Calculated properties

[BEEF-vdW] BaAu2Ga2 in P4/nmm, Al substituting for Ga (4-fold site), 1 in 16: density of states within about 0.4 eV of the Fermi level = 0.570 states/eV per atom
[DFT-HSE06] Sc₄TiIn₅(110) slab in P4/mmm, 4.4-Å-thick slab: net moment = 0.12 μB/atom
[PET-MAD-S 1.6 (machine-learned potential)] TiAu₂Zn₂ in Cmcm (remark: without LO-TO splitting): top optical phonon = 240 cm-1
[r²SCAN+D3(BJ)] ordered Sn₀.₅Ge₀.₅O₂ in Cmmm, arsenic dopant on an oxygen site (next to 2 Ge and 1 Sn), on 1 of 16 sublattice sites: calculated widest gap near the Fermi level = 0.210 eV, calculated gap between filled and empty levels = 0.000 eV
[DFT-HSE06] ZrTi3C2S2 in P3m1, (11-20) surface, 4.8 Å film: work function = 3.45 eV
[DFT-r2SCAN] AgZnVO₄, film, in (100) orientation,, approximately 8 Å thick, with Se on the outermost O sites: ionization energy = 5.81 eV
[DFT-HSE06] SrCuInSe₃(010) slab in P2₁/m, 10.1-Å-thick slab: calculated band gap = 2.01 eV
[PET-OMAD-S (machine-learned potential)] Sc5AuAl4 in P4/mmm, (110) surface, 9.5 Å film: surface energy = 1.38 J/m2